Simulation summary

| Crystal | Symmetry | System | Method | Result |
|---|---|---|---|---|
| YAlO3 | Pnma | - | the Bethe-Salpeter equation (on r2SCAN's bands) | lowest singlet exciton binding energy from the Bethe–Salpeter equation 0.698 eV; energy of the first bright exciton relative to the lowest singlet exciton 75 meV; energy of the first non-dark singlet exciton relative to the lowest singlet 75 meV; total oscillator strength f_tot of the first bright exciton 0.39 per nm³; oscillator strength of the first bright exciton along its strongest polarization direction 1.2 per nm³; E(S_1) − E(T_1) 75.0 meV |
| PdHf7O16 | Cc | gap: HSE06 | the Bethe-Salpeter equation (on r2SCAN's bands) | lowest singlet exciton binding energy from the Bethe–Salpeter equation 1.126 eV; total oscillator strength f_tot of the first bright exciton 0.12 per nm³; oscillator strength of the first bright exciton along its strongest polarization direction 0.4 per nm³; E(S_1) − E(T_1) 503.4 meV |
| TaO2F | Imma | - | the Bethe-Salpeter equation (on r2SCAN's bands) | lowest singlet exciton binding energy from the Bethe–Salpeter equation 0.661 eV; energy of the first bright exciton relative to the lowest singlet exciton 301 meV; energy of the first non-dark singlet exciton relative to the lowest singlet 72 meV; total oscillator strength f_tot of the first bright exciton 1.25 per nm³; oscillator strength of the first bright exciton along its strongest polarization direction 3.7 per nm³; E(S_1) − E(T_1) 8.6 meV |
| CrO3 | Ama2 | gap: HSE06 | the Bethe-Salpeter equation (on r2SCAN's bands) | lowest singlet exciton binding energy from the Bethe–Salpeter equation 1.667 eV; energy of the first bright exciton relative to the lowest singlet exciton 0.000 meV; energy of the first non-dark singlet exciton relative to the lowest singlet 0.000 meV; total oscillator strength f_tot of the first bright exciton 0.18 per nm³; oscillator strength of the first bright exciton along its strongest polarization direction 0.5 per nm³; E(S_1) − E(T_1) 533.7 meV |
| Mg11InSe8S4 | P1 | - | the Bethe-Salpeter equation (on r2SCAN's bands) | lowest singlet exciton binding energy from the Bethe–Salpeter equation 0.378 eV; E(S_1) − E(T_1) 47.5 meV |
| RbNaGe2O5 | P21/c | - | the Bethe-Salpeter equation (on r2SCAN's bands) | lowest singlet exciton binding energy from the Bethe–Salpeter equation 1.003 eV; energy of the first bright exciton relative to the lowest singlet exciton 9 meV; energy of the first non-dark singlet exciton relative to the lowest singlet 9 meV; total oscillator strength f_tot of the first bright exciton 0.43 per nm³; oscillator strength of the first bright exciton along its strongest polarization direction 1.3 per nm³; E(S_1) − E(T_1) 246.5 meV |
| (NH4)2Cd(NH3)2(C2O4)Cl2 | P-1 | gap: HSE06 | the Bethe-Salpeter equation (on r2SCAN's bands) | lowest singlet exciton binding energy from the Bethe–Salpeter equation 3.046 eV; energy of the first bright exciton relative to the lowest singlet exciton 2480 meV; energy of the first non-dark singlet exciton relative to the lowest singlet 2480 meV; total oscillator strength f_tot of the first bright exciton 0.30 per nm³; oscillator strength of the first bright exciton along its strongest polarization direction 0.9 per nm³; E(S_1) − E(T_1) 471.8 meV |
| antifluorite K2O | Fm-3m | gap: G0W0 | the Bethe-Salpeter equation (on r2SCAN's bands) | lowest singlet exciton binding energy from the Bethe–Salpeter equation 0.774 eV; energy of the first bright exciton relative to the lowest singlet exciton 0.000 meV; energy of the first non-dark singlet exciton relative to the lowest singlet 0.000 meV; total oscillator strength f_tot of the first bright exciton 3.17 per nm³; oscillator strength of the first bright exciton along its strongest polarization direction 3.2 per nm³ |